{"compound": "α-cristobalite SiO2(101) with 4.9 single silanols per nm²", "system": "band of the Ga-O stretch of O bonded to Ga and Hf (the higher in wavenumber of 2 such; one mode per cell) at the reacting site after the step Hf-O-H* + GaMe3 → Hf-O-GaMe2* + CH4 (earlier: HfCl4 binds at O-H and loses Cl as HCl, then H2O replaces the grafted group's Cl with OH, releasing HCl (three times)), 1.6 nm² cell", "method": "rev-vdW-DF2", "remark": "the product may have lower forms", "average interatomic distance in the bonds that stretch [Å]": 1.938}